Computed values

DD-PBE0 on HSE06 geometries gives Sc on Hf's site next to Ti on Hf's site in HfO2 (space group Pca21) (charge 0, spin 1/2, about C1 symmetry, nucleus: Sc with 7 O at 2.05 to 2.38 Å, part of the defect, 2.38 Å from the atom with the most spin) (remark: a lower, rearranged state exists; the electron may be partly the host's own) a net unpaired spin inside the atomic Voronoi polyhedron of -0.006 electrons.

r²SCAN on HSE06 geometries predicts that a pair made of N replacing O and Al replacing In in cubic In$_{2}$O$_{3}$ (charge 0, spin 1/2, on the In site with 6 O at a mean 2.18 Å, about C1 symmetry, nucleus: O with 4 In at 2.16 to 2.24 Å, 2.97 Å from the atom with the most spin) has a ¹⁷O quadrupole coupling constant of 2.08 MHz and a net unpaired spin inside the atomic Voronoi polyhedron of 0.024 electrons.

r²SCAN+rVV10 gives the etch step (*N)(*O)2Si(NH2) + HF(g) + NH3(g) → (*N)(*O)SiF(NH2) + *OH + NH3(g) (HF breaking the Si-O back bond, with NH3 as the proton's relay) on amorphous Si2N2O with 1.7 NH2, 3.4 OH and 3.4 NH per nm² (at the Si that starts bonded to O at 1.63, O at 1.64, N at 1.71 and N at 1.72 Å, whose 1.63 Å bond breaks, 1.18 nm² cell) (remark: this method missed its lab check on barriers; a higher saddle may lie on the way; its edge-sharing tetrahedra may be unusually reactive; one patch of a glass that a learned potential made; one site of one small amorphous model; the saddle covers only a later part of the step; the surface is metastable, as it has a lower form) a transition-state energy relative to the separated reactants of -0.63 eV.

r²SCAN+rVV10 on rescaled r²SCAN geometries gives I bound to the Pt vacancy in Al$_{2}$Pt (space group Fm$\bar{3}$m) (I in 8-fold Al coordination) (remark: not checked against measurements; the lowest interstitial has a host atom off its site, which may take a high barrier to reach; in the undisturbed crystal it would dissolve less, bind to vacancies much more strongly and perhaps move faster) an interstitial I–vacancy binding energy without zero-point correction (positive = attractive) of 2.68 eV and an E$_{b}$(I–vacancy) for interstitial I (positive = bound, incl. r²SCAN ZPE) of 2.68 eV.

DFT-HSE06 predicts that Re replacing Hf in ordered Hf$_{0.5}$Zr$_{0.5}$O$_{2}$ (space group P$\bar{1}$) (ordered alloy, chemical potentials referenced to the elemental phases) (remark: a hybrid suits this metal reservoir poorly; not checked against measurements) has a formation energy E$_{f}$ of the defect with charge -1 for a Fermi level at the top of the valence band of 12.36 eV and a formation energy E$_{f}$ of the defect with charge -3 for a Fermi level at the top of the valence band of 22.42 eV.

rev-vdW-DF2 gives the band of the antisymmetric C-H stretch of CH3 bonded to two Zn (the higher in wavenumber of 2 such; one mode per cell) at the reacting site after the step AlMe2* → AlMe* + Me* (earlier: AlMe3 monomer dissociates at its bond to Me) on bare amorphous InGaZnO4 (1.2 nm² cell) (remark: one small patch, and a learned potential made the glass; the product may have lower forms) a d$_{avg}$ of the bonds involved in the stretching mode of 1.101 Å.

DFT-r2SCAN predicts that an O vacancy with one H 2.8 Å away (charge 0; as H on metal; the missing O was bonded to 1 In and 2 Ga; the metals nearest to the vacant site are Ga at 2.1 Å, In at 2.2 Å, Ga at 2.6 Å, In at 2.8 Å and Ga at 3.2 Å) in amorphous In-Ga oxide (In:Ga = 1:5) (remark: not checked against measurements; a learned potential made the glass; this form is never the stable one in HSE06) has a standard deviation of the full EPR spectrum due to In, Ga and H hyperfine splittings of 477.4 mT, an overall ESR hyperfine broadening from In, Ga and H nuclei (standard deviation σ, single dominant nucleus excluded) of 66.0 mT and a PR_spin (fraction of cell, ≈180 atoms) of 0.036.

PBEsol on r²SCAN geometries predicts that In substituted at the Hf position in non-crystalline Hf$_{41}$Si$_{11}$N$_{48}$ (arithmetic mean over sites) (remark: not checked against measurements; a learned potential made the glass; some hops differ from the host atom's; sites were chosen for an easy hop of the host's atom) has a solute–vacancy binding energy for an adjacent Hf vacancy (positive = attraction) of 0.04 eV.

DFT-HSE06 gives Nb replacing Mg in rock-salt MgO (spin magnetic moments of 0 and 1 μB in charge states +3 and +2, respectively) a mass-weighted displacement ΔQ between charge states +3 and +2 of 1.10 amu^½ Å and a max. atomic displacement, +3/+2 of 0.10 Å.

r²SCAN on r²SCAN+rVV10 geometries predicts that a Cl atom (bonded to Hf, and to 2 Zn of the surface) of intact adsorbed HfCl4 on fluorinated wurtzite ZnO(10-10), with 11.9 F per nm² (coverage 0.75 per nm²) (remark: the surface is metastable, as it has a lower form; at best metastable, as a reacted form is lower; a bond of the surface opens) has a Bader atomic charge q(Cl) in the electronic ground state of -0.62 e, a net Bader charge of the core-ionized chlorine atom, core-hole charge included of 0.04 e and a Bader electrons gained by the adsorbate upon core-hole creation (overestimates the charge transfer) of 0.26.

DFT-r2SCAN gives an O atom (bonded to 1 In and 2 Ga; 2.33 Å from the defect) at interstitial H (charge -1; as a hydroxyl; nearest metals Zn at 2.3 Å, Ga at 2.5 Å, In at 2.7 Å, In at 3.0 Å and Ga at 3.1 Å) in amorphous oxide with a metal composition of In:Ga:Zn = 2:3:1 (remark: not checked against measurements; a learned potential made the glass; it may ionize in a larger cell; metals trap two of the electrons, and in HSE06 such forms are almost never as stable as charge +1; includes a lasting rearrangement of the glass; without the cell's charged background, about 0.2 eV higher per unit of positive charge; with the core hole its sign may differ) an initial-state oxygen 1s core-electron binding energy minus its mean value in the film without defects of -0.02 eV and an O 1s BE shift (initial state only, same atom, defective minus pristine) of -0.22 eV.

r²SCAN-D4/SMD//B3LYP-D4 gives the aqueous cleavage of the Ge-Si bond of Ge(SiH3)(OH)2-SiH3 (a cluster model of SiGe) by OH⁻ (6 further explicit waters, etchant at 1 mol/L, associative path) (remark: this method missed its lab check; ωB97M-V's barriers for Ge and SiGe are far above those from measured etch rates) a largest free energy barrier at 25 °C measured from the reactants or any preceding minimum of 78.0 kJ/mol and a base-10 logarithm of the per-bond Eyring rate in s⁻¹ at 25 °C and an etchant concentration of 1 mol L⁻¹ of -0.9.

ωB97M-V//ωB97X-D3(BJ) gives the gas-phase oxidative addition TaHCp2 + SiH4 → TaH2(SiH3)Cp2 (remark: this method missed its lab check on activation energies; one step's saddle wasn't found in DFT; strong spin-orbit coupling is left out) a H(TS) − H(separated reactants) at 298 K for triplet step 1 of 2 of 90.8 kJ/mol.

DFT-r2SCAN predicts that Br bound to the Si vacancy in IrSi (space group Pnma) (Br coordinated by 6 Ir and 4 Si) has a minimum Br-Ir distance of 2.57 Å, a minimum Br-Si distance of 2.91 Å and a distance from Br to the nearest ideal Si lattice site (vacant) of 0.11 Å.

DFT-r2SCAN gives Bi migration by the vacancy mechanism in TiSi2 (space group Cmcm) (on Si's site, paired with a vacancy of Si, axes a < c < b) (remark: not checked against measurements) a solute–vacancy binding enthalpy at 0 K (positive when the pair is bound) of 1.01 eV.

DFT (LDA) predicts that wurtzite AlN with Y on 8.33% of the cation sites, with the dopants filling adjacent basal planes in turn (stress-free, Al44Y4N48 cell, lowest unconstrained path found for polarization reversal in 48 formula units) (remark: not checked against measurements) has an energy barrier for polarization reversal of 83.2 meV per formula unit.

CCSD(T)//ωB97X-D3(BJ) predicts that the gas-phase protolysis Sn(CH3)4 + HBr → Sn(CH3)3Br + CH4 (remark: the same calculation in ωB97M-V missed its lab check on activation energies; its basis overbinds saddles with such heavy atoms, so the barrier is probably too low) has an activation enthalpy at 298 K relative to the separated reactants on the singlet surface of 80.7 kJ/mol.

r²SCAN+rVV10 gives a 5-atom cluster of magnesium on an α-cristobalite SiO$_{2}$(101) slab terminated with 4.9 single silanols nm⁻² (most stable 3D or vertical isomer) (remark: may include a change of the surface itself) a d$_{min}$(Mg-Mg) in the cluster of 2.99 Å, a minimum distance to surface O atoms of 2.11 Å, a Hirshfeld-partitioned net spin moment on the supported cluster of 0.1 μ_B and an adhesion energy of the cluster to the support, without cluster relaxation energy (positive = attractive) of 1.45 eV.

DFT (LDA) gives a parallel bilayer of GaSe sliding from AbbA BccB to AbbA CaaC stacking (under a vertical pressure of 2 GPa, sites lettered from the bottom, anions in capitals) (remark: the same calculation in r2SCAN+rVV10 missed its lab check) a shear DW width (FK model) of 2.78 nm.

harmonic transition-state theory on rev-vdW-DF2 predicts that the dissociation of adsorbed Co(CO)$_{4}$ into adsorbed Co(CO)$_{3}$ and CO on mixed Al/Co-terminated CoAl(110) precovered with 14.3 aluminum atoms per nm² (0.91 nm² surface supercell) (remark: this method missed its lab check on clean surfaces' barriers; the surface itself rearranges; no saddle was found on the path; may be too fast, as any rise to the separated fragments isn't counted) has a log10 of the forward rate constant in s⁻¹ at 200 °C of 8.4, a log10 of the forward rate constant in s⁻¹ at 300 °C of 9.0, a log10 of the forward rate constant in s⁻¹ at 400 °C of 9.4 and a log₁₀ of the surface reaction probability per collision from the gas phase at 300 °C of 0.0.

DFT-HSE06 gives Ga on Si's site next to interstitial H in 4H-SiC (space group P63mc) (in its lowest form at each charge) (remark: the pair may not be bound; not checked against measurements) a lowest principal value of the elastic dipole tensor for q = -2, E$_{F}$ = E$_{VBM}$ (positive = expansive) of 6.5 eV, a middle eigenvalue of the elastic dipole tensor, charge state -2, E$_{F}$ at the valence band maximum (positive for lattice expansion) of 7.2 eV and a P$_{max}$(q = -2, E$_{F}$ = E$_{VBM}$), largest eigenvalue of the elastic dipole tensor (positive = expansion) of 18.8 eV.

optB88-vdW//rev-vdW-DF2 gives CH$_{3}$OH* dissociation to CH$_{3}$O* + H* on CO/Ir(211) with 9.1 CO species/nm² (1.09 nm² surface supercell) (remark: the same calculation in rev-vdW-DF2 missed its lab check on clean surfaces' barriers) an E$_{TS}$ − E$_{IS}$, with the adsorbed reactant as initial state of 0.83 eV, an activation barrier for the back reaction starting from separately adsorbed products of 0.37 eV and a TS energy shift, covered minus clean surface, gas-referenced of 0.52 eV.

RPBE//r²SCAN+rVV10 predicts that the etch step (*Si)(*SiH)Si(OH)2 + HF(g) → (*Si)SiF(OH)2 + *SiH2 (HF breaking the Si-Si chain bond; once the site has reacted with 1 H2O) on (110)-oriented silicon in which every top surface atom carries one H atom (1.25 nm² supercell) (remark: not checked against measurements) has an energy of adsorption before reaction (negative = favourable) of -0.28 eV, a product energy relative to the separated reactants of 0.02 eV and a reaction energy at the most favourable site found (product relative to separated reactants) of -0.17 eV.

HSE06-D3(BJ)//r²SCAN+rVV10 predicts that the ligand transfer F* + GeCl4 → Cl* + GeFCl3, which hands Cl to a top Zn atom (originally bonded to 5 F) on ZnF2(110) (1.65 nm² cell) (remark: r2SCAN+rVV10 missed its lab check on barriers) has an activation barrier relative to the adsorbed state of 0.54 eV, a transition-state energy relative to the separated reactants of -0.25 eV and an activation energy of the reverse reaction, measured from the adsorbed products of 0.27 eV.